Calculated properties

Within r²SCAN, SrPdAl (P4/nmm) is found to have a DOS at the Fermi level of 0.61 per eV per atom.

Within r²SCAN+U+rVV10, Cs$_{3}$CuCl$_{5}$ (I422) is found to have a J$_{s}$ of 0.039 T.